At the r2SCAN meta-GGA level, Ba2Ge2Bi in P63/mmc shows a density of 6.22 g/cm³, an energy above competing phases of 164 meV/atom, a cohesive energy of 3.48 eV/atom and a states at Fermi level of 0.42 per eV per atom. According to r2SCAN meta-GGA, YSiB2O5N in P-1 has a formation energy of -2.63 eV/atom. At the r2SCAN meta-GGA level, Li6Ni2CuN3 in R-3 shows a lead of parallel spins over the best other order of -12 meV per magnetic atom. According to r2SCAN meta-GGA, Cu3TaO4 in I-42m has a magnetic moment of 0.00 μB/atom.